First-principles data

indium gallium oxide (amorphous, 2 In per 1 Ga), In atom (neighbours O at 2.12, 2.13, 2.17 and 2.26 Å; nearest metal In at 3.26 Å; 1.82 Å from the defect) with the most spin in its sphere at an O vacancy (charge +1; the missing O was bonded to 2 In and 1 Ga; nearest metals In at 1.8 Å, In at 2.1 Å, Ga at 2.6 Å, Ga at 3.2 Å and Ga at 3.4 Å) by LAK on r²SCAN geometries (remark: not checked against measurements; a learned potential made the glass; the isotropic part lacks core polarization; this form is never the stable one in HSE06) => isotropic ¹¹⁵In hyperfine coupling 4243 MHz, principal ¹¹⁵In hyperfine value (smallest in size) 4141 MHz, principal ¹¹⁵In hyperfine value (middle in size) 4145 MHz, principal ¹¹⁵In hyperfine value (largest in size) 4443 MHz
amorphous mixed oxide of indium, gallium and zinc in the atomic proportions 5:1:3, In atom (neighbours O at 2.07, 2.17, 2.17, 2.17 and 2.29 Å; nearest metal Zn at 3.19 Å; 4.63 Å from the defect) at an O vacancy (charge +1; the missing O was bonded to 4 In; nearest metals In at 2.0 Å, In at 2.4 Å, In at 2.6 Å, In at 2.6 Å and Zn at 3.3 Å) by DFT-r2SCAN (remark: not checked against measurements; a learned potential made the glass; it may ionize in a larger cell; this method's Ga and In couplings were 30 to 70% too small in two measured radicals; the isotropic part lacks core polarization) => isotropic ¹¹⁵In hyperfine coupling 158 MHz, principal ¹¹⁵In hyperfine value (smallest in size) 154 MHz, principal ¹¹⁵In hyperfine value (middle in size) 155 MHz, principal ¹¹⁵In hyperfine value (largest in size) 165 MHz
amorphous In-Ga-Zn oxide (In:Ga:Zn = 2:3:1), In atom (neighbours O at 2.07, 2.10, 2.17, 2.19 and 2.44 Å; nearest metal Ga at 3.13 Å; 2.13 Å from the defect) at an O vacancy (charge +1; the missing O was bonded to 1 In and 2 Ga; nearest metals Ga at 1.8 Å, In at 2.1 Å, Ga at 2.6 Å, Ga at 3.4 Å and Ga at 3.7 Å) by DFT-r2SCAN (remark: not checked against measurements; a learned potential made the glass; this method's Ga and In couplings were 30 to 70% too small in two measured radicals; the isotropic part lacks core polarization; this form is never the stable one in HSE06) => isotropic ¹¹⁵In hyperfine coupling 1597 MHz, principal ¹¹⁵In hyperfine value (smallest in size) 1552 MHz, principal ¹¹⁵In hyperfine value (middle in size) 1559 MHz, principal ¹¹⁵In hyperfine value (largest in size) 1681 MHz
indium gallium oxide (amorphous, 3 In per 1 Ga), In atom (neighbours O at 2.07, 2.09, 2.11, 2.13 and 2.36 Å; nearest metal In at 3.26 Å; 1.96 Å from the defect) at an O vacancy holding one H (charge 0; as H on metal; the missing O was bonded to 4 In; nearest metals In at 1.9 Å, In at 2.0 Å, In at 2.4 Å, In at 3.8 Å and In at 3.8 Å) by DFT-r2SCAN (remark: not checked against measurements; a learned potential made the glass; it may ionize in a larger cell; this method's Ga and In couplings were 30 to 70% too small in two measured radicals; the isotropic part lacks core polarization; this form is never the stable one in HSE06) => isotropic ¹¹⁵In hyperfine coupling 442 MHz, principal ¹¹⁵In hyperfine value (smallest in size) 423 MHz, principal ¹¹⁵In hyperfine value (middle in size) 427 MHz, principal ¹¹⁵In hyperfine value (largest in size) 476 MHz
amorphous InGaZnO4 (cooled at 270 K/ps), In atom (neighbours O at 2.06, 2.15, 2.19, 2.20, 2.21 and 2.37 Å; nearest metal Ga at 3.09 Å; 3.48 Å from the defect) at interstitial H (charge 0; as H on metal; nearest metals Zn at 1.7 Å, Ga at 2.4 Å, Zn at 2.5 Å, Ga at 2.8 Å and In at 3.0 Å) by LAK on r²SCAN geometries (remark: a learned potential made the glass; the structure isn't a minimum in HSE06; the isotropic part lacks core polarization; this form is never the stable one in HSE06) => isotropic ¹¹⁵In hyperfine coupling -50.6 MHz, principal ¹¹⁵In hyperfine value (smallest in size) -49.5 MHz, principal ¹¹⁵In hyperfine value (middle in size) -50.8 MHz, principal ¹¹⁵In hyperfine value (largest in size) -51.5 MHz
amorphous In-Ga-Zn oxide (In:Ga:Zn = 4:1:1), In atom (neighbours O at 2.06, 2.07, 2.12 and 2.22 Å; nearest metal Ga at 2.98 Å; 1.81 Å from the defect) with the most spin in its sphere at an O vacancy (charge +1; the missing O was bonded to 4 In; nearest metals In at 1.8 Å, In at 2.1 Å, In at 2.2 Å, In at 2.6 Å and In at 3.6 Å) by DFT-r2SCAN (remark: not checked against measurements; a learned potential made the glass; this method's Ga and In couplings were 30 to 70% too small in two measured radicals; the isotropic part lacks core polarization; this form is never the stable one in HSE06) => isotropic ¹¹⁵In hyperfine coupling 1894 MHz, principal ¹¹⁵In hyperfine value (smallest in size) 1831 MHz, principal ¹¹⁵In hyperfine value (middle in size) 1833 MHz, principal ¹¹⁵In hyperfine value (largest in size) 2017 MHz
amorphous mixed oxide of indium, gallium and zinc in the atomic proportions 3:1:1, In atom (neighbours O at 2.03, 2.04, 2.09 and 2.15 Å; nearest metal In at 3.22 Å; 2.35 Å from the defect) at an O vacancy (charge +1; the missing O was bonded to 2 In and 2 Zn; nearest metals Zn at 1.7 Å, In at 2.1 Å, Zn at 2.3 Å, In at 2.4 Å and In at 3.8 Å) by LAK on r²SCAN geometries (remark: not checked against measurements; a learned potential made the glass; it may ionize in a larger cell; the isotropic part lacks core polarization; this form is never the stable one in HSE06) => isotropic ¹¹⁵In hyperfine coupling 68.0 MHz, principal ¹¹⁵In hyperfine value (smallest in size) 66.0 MHz, principal ¹¹⁵In hyperfine value (middle in size) 68.0 MHz, principal ¹¹⁵In hyperfine value (largest in size) 71.0 MHz
indium zinc oxide (amorphous, 2 In per 1 Zn), In atom (neighbours O at 2.09, 2.10, 2.17, 2.22, 2.23 and 2.62 Å; nearest metal Zn at 2.97 Å; 5.44 Å from the defect) at an O vacancy (charge +1; the missing O was bonded to 2 In and 2 Zn; nearest metals In at 1.8 Å, Zn at 2.3 Å, Zn at 2.6 Å, In at 2.6 Å and Zn at 3.3 Å) by DFT-r2SCAN (remark: not checked against measurements; a learned potential made the glass; it may ionize in a larger cell; this method's Ga and In couplings were 30 to 70% too small in two measured radicals; the isotropic part lacks core polarization; this form is never the stable one in HSE06) => isotropic ¹¹⁵In hyperfine coupling 69.8 MHz, principal ¹¹⁵In hyperfine value (smallest in size) 68.9 MHz, principal ¹¹⁵In hyperfine value (middle in size) 68.9 MHz, principal ¹¹⁵In hyperfine value (largest in size) 71.6 MHz